At the PW91 level, NiSi in Pmmn shows a density of states at the Fermi level of 0.274 states/eV per atom and a mean Fermi velocity of 5.934 10⁵ m/s.
At the PBEsol level, a neutral Ga vacancy in ordered In₀.₅Ga₀.₅N in P-4m2 (-0.5% biaxial epitaxial strain on (001) (ordered-phase indexing), 32-atom simulation cell) shows a mean outward shift of the defect site's first shell of neighbours of 0.319 Å and a largest shift of a host atom of 0.321 Å.
At the WC level, a B substitutional on Si in willemite-II Si₃N₄ (1 out of 12) (remark: doubtful: it includes the strain energy of another functional's geometry) shows a substitution energy of 2.39 eV.
According to HSEsol, HfSnSiGeO₈ in Imm2 has a calculated band gap of 3.37 eV.
At the RPBE level, a two-dimensional structure of W₃S₄Se₂ in Cm (2-layer) (remark: doubtful) shows an electron affinity of 4.39 eV.
At the r2SCAN+D3(BJ) level, a sheet of CdTeMoO6 in P-421m (2 layers) shows an electron affinity of 4.87 eV.
At the HSE06 level, the 9R-ZnS(11-20) surface (3.7 Å slab) shows an electron affinity of 2.58 eV. When ZnS (phase not stated) is measured, the electron affinity is 3.9 eV (300 K).
At the LDA level, the TiIrO₄(100) surface in Cmmm (9.6 Å slab) shows a work function of 6.31 eV.